Calculated properties

Q: What does PBEsol give for Fe2Pt2Ni5 (space group C2/m)?
A: The volume is 11.8 Å³ per atom.

Task: estimate the r2SCAN result for SrMnZn$_{3}$ (space group Pm-3m, No. 221) (remark: not the ground state).
Answer: bulk modulus 42 GPa